Simulation summary

- 4H-SiC, C-Al pair (C_i–Al_Si), 4H polytype, charge 0, spin 1/2, on the quasi-cubic site of Si, about Cs symmetry, nucleus: C with 4 Si at 1.86 to 1.90 Å, 3.02 Å from the atom with the most spin, mean of 2 alike: PBEsol on HSE06 geometries isotropic HFCC for ¹³C 8.53 MHz, ¹³C anisotropic hyperfine parameter b (A∥ = a + 2b) 1.90 MHz, spin-up minus spin-down electron count in the atom's Voronoi cell 0.018 electrons